Calculated properties

Formula  System  Method  Remark  Ru 3d5/2 BE (vs. EF, one-point calibration to experiment) [eV]  Ru 3d5/2 binding energy shift relative to the substrate peak [eV]  Initial-state contribution to the Ru 3d5/2 core-level shift relative to the substrate peak [eV]  ΔBE_final(Ru 3d5/2) vs. substrate peak [eV]
(0001) face of ruthenium with 25% of its hcp hollows filled by oxygen in a 2×2 superstructure  surface Ru atom (bonded to H and 9 Ru, and to C of the adsorbate; 1.1 Å below the adsorbate-free surface's top heavy atom) beside intact adsorbed CoCp2, adsorption density 0.99 nm⁻²  r2SCAN ΔSCF on r2SCAN+rVV10 geometries  its lab check passed, but had no case like this  279.63  -0.36  -0.38  0.02